First-principles data

We ran RPBE on rescaled rev-vdW-DF2 geometries on substitutional Sn on one Si site 5.1 Å below the Si-terminated PtSi(011) surface (cell edges b₀ < a₀ < c₀) (remark: the same calculation in rev-vdW-DF2 missed its lab check on pure metals) and found that its substitution energy (Sn taken from solid α-Sn, Si returned to solid Si) is 0.99 eV. We ran detailed balance with unit sticking on optB88-vdW//rev-vdW-DF2 on RuOF3 adsorbed on Ru(0001) (remark: the same calculation in rev-vdW-DF2 missed its lab check on binding energies) and found that its log10 of the desorption rate constant in s⁻¹ (200 °C) is -29.2, its log10 of the desorption rate constant in s⁻¹ (300 °C) is -20.9 and its log10 of the desorption rate constant in s⁻¹ (400 °C) is -15.0. When breakdown of Rh(CH2CHCH2)(CO)2 already adsorbed on rhodium (111) into Rh(CO)2* and CH2CHCH2* is calculated with RPBE//rev-vdW-DF2 (remark: this method puts whole depositions too far uphill), the reaction energy (each species adsorbed separately) is 0.23 eV. We ran PBEsol on r2SCAN+rVV10 geometries on (Bi, Ta) co-doped rutile TiO2 with 1 Bi and 1 Ta on Ti sites in 8 formula units (lowest-energy configuration found, relaxed to zero stress, space group Cm, parent rutile axes with a ≤ b) (remark: this method missed its lab check) and found that its optical permittivity along a is 6.63, its optical permittivity along b is 6.63 and its optical permittivity along c is 7.85. We ran transition-state theory on HSE06-D3(BJ)//r2SCAN+rVV10 on dichlorobis(cyclopentadienyl)hafnium adsorbed on amorphous HfO2 with 6.7 OH per nm² (1.19 nm² cell) (remark: not checked against measurements; one patch of a glass that a learned potential made) and found that its Arrhenius activation energy of molecular desorption (250 °C) is 1.59 eV, its log10 of the rate constant of molecular desorption in s⁻¹ (150 °C) is -1.3, its log10 of the rate constant of molecular desorption in s⁻¹ (250 °C) is 2.3, its log10 of the rate constant of molecular desorption in s⁻¹ (350 °C) is 4.8 and its log10 of the rate constant of molecular desorption in s⁻¹ (450 °C) is 6.5. We ran transition-state theory on r2SCAN+rVV10 on dicarbonyl(cyclopentadienyl)(ethyl)ruthenium adsorbed on a full inhibitor layer of acetic acid (bound by AcOH + OH* → C2H3O2* + H2O; 0.7 per nm²) on methylated a-SiO2 (SiOCH model) with 2.8 Si-CH3 and 1.4 OH per nm² (surface cell area 1.45 nm², p = 10 Pa) (remark: not checked against measurements; one patch of a glass that a learned potential made; the slab may have a lower form; with estimated vibrations) and found that its log10 of the equilibrium fractional coverage by the intact molecule, ignoring reactions (250 °C) is -9.1. When a free-standing (100) film of 6 cation layers cut from polar orthorhombic (Pca21) ZrO2 (polar axis c, with 1 × (O added as a peroxide) on each face per 26 Å² cell) is calculated with HSE06 on r2SCAN+rVV10 geometries (remark: not checked against measurements), the energy of the crystal that it was cut from relative to the bulk monoclinic (P21/c) phase is 62.7 meV per cation. We ran DD-PBE0 + transition-state theory with r2SCAN prefactors on an interstitial H2 molecule in amorphous In-Ga-Zn oxide (In:Ga:Zn = 4:2:3) (mean over sites next to voids) (remark: a learned potential made the glass; not checked against measurements) and found that its log10 of the lowest-barrier hop's rate per second (charge 0, H2 moves to another place, at 100 °C) is -7.7, its log10 of the lowest-barrier hop's rate per second (charge 0, H2 moves to another place, at 250 °C) is -1.9 and its log10 of the lowest-barrier hop's rate per second (charge 0, H2 moves to another place, at 400 °C) is 1.3. We ran transition-state theory on ωB97M-V//r2SCAN+rVV10 on the reaction N-H* + N-Si(SiCl3)Cl2* → (N)2Si(SiCl3)Cl* + HCl (later ligand exchange; following N-H* + Si2Cl6 → N-Si(SiCl3)Cl2* + HCl; the grafted Si is bonded to one NH of the surface; SiCl3 = trichlorosilyl) on β-Si3N4(0001) surface with 6.0 NH2/nm² and 6.0 NH/nm² (1.50 nm² simulation cell) (remark: r2SCAN+rVV10 missed its lab check on barriers; may be largely strain; the products lie above the transition state; the saddle may be that of another motion) and found that its log10 of the rate constant of crossing the barrier in s⁻¹ (100 °C) is -5.4, its log10 of the rate constant of crossing the barrier in s⁻¹ (200 °C) is -1.2, its log10 of the rate constant of crossing the barrier in s⁻¹ (300 °C) is 1.5 and its log10 of the rate constant of crossing the barrier in s⁻¹ (400 °C) is 3.4. We ran r2SCAN with semicore states on an In atom (bonded to 5 O at 2.07 to 2.24 Å) in low-density a-InGaZnO4 model with ρ = 5.24 g·cm⁻³ (quenched sample no. 7, free of defects) (remark: such values missed their lab check, which had only other elements; a learned potential made the glass) and found that its quadrupole coupling C_Q of ¹¹⁵In is 219 MHz. When an oxygen–fluorine defect pair (O_N–F_O) in sinoite (Si2N2O) (most stable geometry for each charge state) is calculated with HSE (remark: the pair may not be bound; not checked against measurements), the change in formation energy at a hydrostatic volume change of -1.5% (charge +2, Fermi level at the valence band top) is -75 meV, the change in formation energy at a hydrostatic volume change of +1.5% (charge +2, Fermi level at the valence band top) is 53 meV, the change in formation energy at -2% biaxial strain in the (001) plane (charge +2, Fermi level at the valence band top) is -267 meV, the change in formation energy at +2% biaxial strain in the (001) plane (charge +2, Fermi level at the valence band top) is 77 meV, the change in formation energy at -1% strain under uniaxial stress along [100] (charge +2, Fermi level at the valence band top) is -75 meV and the change in formation energy at +1% strain under uniaxial stress along [100] (charge +2, Fermi level at the valence band top) is 71 meV. We ran r2SCAN+rVV10 on one H2O molecule in silicon-rich a-SiN:H ([H] = 13 at.%, cell composition Si52N56H16) (most favorable site in one cell, center to nearest glass atom 2.13 Å before insertion, shortest contact after insertion 1.71 Å for H–H) (remark: not checked against measurements; the glass is a bond-switching model; for the intact gas, which may also react with the glass) and found that its solution energy (from the free gas, negative if bound) is -0.73 eV and its zero-point correction to the solution energy is 0.08 eV. When wurtzite-type AlN with boron substituted on 4.17% of the cation sites ((0001) thin film, in-plane biaxial strain +3%, one Al46B2N48 quasirandom supercell, homogeneous ferroelectric switching along the path through the planar h-BN-like configuration) is calculated with GGA-PBEsol, the spontaneous polarization (half the charge switched along c) is 121.3 μC/cm². We ran ωB97X-D3(BJ) on the gas-phase abstraction TS connecting the reactants TaI5 + CH3 to the products TaI4 + CH3I (along the doublet reaction coordinate) and found that its Ta-I distance (breaking bond) is 2.63 Å, its Ta-I Mayer bond order (breaking bond) is 1.22, its C-I distance (forming bond) is 2.81 Å and its C-I Mayer bond order (forming bond) is 0.25. We ran r2SCAN+rVV10 on the reaction Si2H6(g) → SiH3* + SiH3* (dissociative adsorption) at two neighbouring top atoms (bare Si and bare Si) on otherwise hydrogen-covered silicon (111) surface (1.15 nm² simulation cell) and found that its zero-point correction to the activation barrier (from the adsorbed state) is -0.05 eV, its zero-point correction to the transition-state energy (relative to the separated reactants) is -0.04 eV, its zero-point correction to the adsorption energy before reaction is 0.01 eV and its zero-point correction to the reaction energy (from the separated reactants to the product) is 0.05 eV. We ran HSE on a vacancy–nitrogen defect pair (V_C–N_C) in 4H-SiC (4H polytype, charge 0, spin 1/2, on the hexagonal site of C and the quasi-cubic site of C, about Cs symmetry, nucleus: Si with 4 C at 1.87 to 1.90 Å, 3.06 Å from the atom with the most spin, mean of 2 alike) (remark: rough, as it's sensitive to the k-mesh; the isotropic part lacks core polarization) and found that its isotropic ²⁹Si hyperfine coupling a is -5.40 MHz and its axial ²⁹Si hyperfine coupling b (A∥ = a + 2b) is -2.47 MHz. When an O atom (neighbours Ga at 1.88 Å (which has 4 O), Zn at 2.03 Å (4 O), Zn at 2.05 Å (4 O); 3.58 Å from the defect) at an O vacancy (charge +2; the missing O was bonded to 1 In and 2 Ga; nearest metals In at 1.8 Å, Ga at 2.1 Å, Ga at 2.9 Å, Zn at 3.2 Å and Ga at 3.3 Å) in amorphous 1:2:1 indium-gallium-zinc oxide is calculated with LAK with a full core hole on r2SCAN geometries (remark: such values missed their lab check; a learned potential made the glass), the shift of the onset of the O K-edge absorption (relative to the same atom without the defect) is 0.03 eV and the shift of the centroid of the O K-edge absorption (relative to the same atom without the defect) is -0.61 eV. When titanium substituting for gallium (Ti_Ga) in zinc-blende GaAs (total magnetic moment 0 μB for q = +1 and 1 μB for q = 0) is calculated with HISS (remark: such values missed their lab check), the emission width at 0 K (electron capture at charge +1) is 0.15 eV. When a vacancy on the aluminum sublattice (V_Al) in corundum (Al2O3) (charge +3, spin 2, about C1 symmetry, nucleus: O with 4 Al at 1.86 to 1.97 Å, 2.33 Å from the atom with the most spin) is calculated with PBEsol on HSE06 geometries (remark: a lower, rearranged state exists; the state is in doubt; the ground state is unsure), the isotropic ¹⁷O hyperfine coupling a is -3.51 MHz, the axial ¹⁷O hyperfine coupling b (A∥ = a + 2b) is -5.17 MHz, the quadrupole coupling eQVzz/h of ¹⁷O is 2.81 MHz and the net spin on the atom (in its Voronoi cell) is 0.125 electrons. When gaseous SiMe3(CF3) (name: trimethyl(trifluoromethyl)silane) is calculated with r2SCAN-D4//ωB97X-D3(BJ) (remark: not checked against measurements), the vertical ionization energy is 10.47 eV and the adiabatic ionization energy is 9.45 eV. We ran HSE on O-vacancy defect near the interface of an amorphous Al2O3 film on amorphous SiO2 (d = 0.1 Å from interface 2 into a-SiO2, first shell 1 Al / 1 Si, E_F = E_V (a-Al2O3), μ ref. O2 molecule) (remark: one site in one model; includes a wider rearrangement of the stack; not checked against measurements) and found that its formation energy (charge +1) is 3.85 eV. We ran GGA-PBEsol on wurtzite GaN with Mg on 8.33% of the cation sites and Sn on 8.33% of the cation sites (stress-free, one quasi-random Ga40Mg4Sn4N48 cell) (remark: not checked against measurements) and found that its lattice constant a is 3.224 Å and its lattice constant c is 5.233 Å. We ran HSE06 on r2SCAN geometries on a Zn atom (bonded to 4 O; 2.99 Å from the defect) at interstitial H (charge +1; as a hydroxyl; nearest metals Zn at 2.3 Å, In at 2.3 Å, Zn at 2.4 Å, Ga at 2.7 Å and Zn at 3.0 Å) in amorphous In-Ga-Zn oxide (In:Ga:Zn = 2:1:3) (remark: such values missed their lab check; a learned potential made the glass) and found that its quadrupole coupling C_Q of ⁶⁷Zn is 17.9 MHz. We ran HSE on Cl migration by the interstitial mechanism in C in Fd-3m (path: the lowest for long-range travel, charge -1) (remark: a change of spin could lower the barrier) and found that its migration barrier is 2.59 eV. We ran r²SCAN on a free-standing 0.58 nm diameter [2-1-10] nanowire of MoP in P-6m2 (6 atoms per repeat, as Mo3P3) (remark: not checked against measurements; magnetic here, unlike the bulk, perhaps spuriously) and found that its excess energy over the bulk crystal (0 K) is 1.428 eV/atom and its excess energy per nominal surface area (0 K) is 2.32 J/m². We ran PBE0-D3(BJ)//ωB97X-D3(BJ) on the gas-phase dissociative ionization e⁻ + B(CF3)Cl2 → B(CF3)Cl⁺ + Cl + 2 e⁻ (remark: not checked against measurements) and found that its thermochemical threshold energy at 0 K is 13.41 eV. When the gas-phase reaction AlCp → Al + Cp is calculated with rev-vdW-DF2//PBE0-D3(BJ) (remark: not checked against measurements), the reaction enthalpy at 298 K is 380.6 kJ/mol. We ran r2SCAN+rVV10 on a surface Al atom (bonded to 6 Ni and 2 Al, and to N of the adsorbate; 0.2 Å above the adsorbate-free surface's top heavy atom; one of 2 alike) beside reacted SiH(NMe2)3 (split into C6H18N3Si (on Al and Ni) and H (on Ni)) on NiAl(110) (clean surface) (adsorbed at a surface density of 1.08 × 10¹⁴ per cm²) (remark: other products may be lower) and found that its shortest bond length Al-Ni is 2.50 Å, its longest bond length Al-Ni is 2.72 Å, its shortest bond length Al-Al is 2.88 Å, its longest bond length Al-Al is 2.94 Å and its bond length Al-N (to the adsorbate) is 2.14 Å. When L21 Au2ZrIn (relaxed using the r2SCAN functional) is calculated with r2SCAN + SOC, the ballistic conductance per area (across the (001) plane) is 0.488 ×10¹⁵ S/m², the ballistic conductance per area (across the (110) plane) is 0.504 ×10¹⁵ S/m² and the ballistic conductance per area (across the (111) plane) is 0.538 ×10¹⁵ S/m². When the initial uptake of tricarbonyl(trimethylenemethane)ruthenium after the inhibitor acetylacetone (enol) (100 Pa; a full layer wherever it stays) on clean Ru(0001) compared with amorphous SiO2 with an OH density of 4.1 nm⁻² (gas-phase precursor at a pressure of 10 Pa) is calculated with transition-state theory on optB88-vdW//r2SCAN+rVV10 (no better than guessing on published processes) (remark: r2SCAN+rVV10 missed its lab check on sticking probabilities; first steps on ideal surfaces, not a film's selectivity; one patch of a glass that a learned potential made; the reference surface relaxed to a lower form; the slab has a lower form; this approach missed its lab check on selectivity; uptake on Ru(0001) is rough), the log10 of the uptake rate on Ru(0001) over that on SiO2 (150 °C) is -4.6. We ran r2SCAN+rVV10 on adsorbed Pd cluster of size n = 4 on Mo(110) (not reacted with the substrate) (remark: this method missed its lab check) and found that its energy of the heaped or upright form less the flat-lying form is 2.04 eV. When CH2NH* on Al/Sc-terminated Al3Sc(111) is calculated with detailed balance with unit sticking on rev-vdW-DF2 (remark: this method missed its lab check on binding energies), the log10 of the desorption rate constant in s⁻¹ (200 °C) is -4.3, the log10 of the desorption rate constant in s⁻¹ (300 °C) is -0.5 and the log10 of the desorption rate constant in s⁻¹ (400 °C) is 2.1.